DFT results

- Ni-Ag-Al compound Ni2AgAl3 in P3m1, no. 156, (11-20)-oriented surface, 5.6-Å-thick slab: LDA (remark: doubtful) mean density of states in a window of roughly ±0.2 eV centred on EF 0.707 states/eV per atom
- TaPtS2Se2 in P3m1, Nb substituting for Ta, 1 in 4: HSE (remark: doubtful: it includes the strain energy of another functional's geometry) ΔE_sub -0.04 eV
- Fe5Ge in P-3m1: vdW-DF-cx mean density of states in a window of roughly ±0.2 eV centred on EF 0.813 states/eV per atom, electron spin polarization in an energy window around EF -20.95 %, highest spin magnetic moment among all atomic sites 2.358 Bohr magnetons
- zinc-blende aluminium nitride: mBJ theoretical widest gap in the density of states around EF 4.820 eV, theoretical HOMO-LUMO energy gap ΔEHL 4.820 eV; vs expt.: band gap 5.34 eV (zincblende)
- Ga4AlP4As in I-4m2, neutral Ga interstitial, 50-atom cell, from the pure elements: r²SCAN formation enthalpy 3.96 eV
- W-Rh-Zn compound W2Rh9Zn in P4/mmm, no. 123, indium atom occupying a zinc lattice site, 1 out of 4: SevenNet-l3i5 (machine-learned potential) ΔE_sub 0.04 eV
- barium zinc bismuth antimonide (BaZnBiSb) in I4/mmm, no. 139, (100)-oriented surface, 11.3-Å-thick slab: SG4 vacuum work function 3.62 eV
- Fe-Co-Ni compound FeCoNi3 in P3m1, no. 156, ruthenium atom occupying a cobalt lattice site (next to 6 Co, 3 Fe and 3 Ni), dopant: Ru, 12.5%: GGA-PBEsol mean density of states in a window of roughly ±0.4 eV centred on EF 1.302 states/eV per atom, electron spin polarization in an energy window around EF -37.46 %, cell spin magnetic moment 41.75 Bohr magnetons, highest spin magnetic moment among all atomic sites 2.397 Bohr magnetons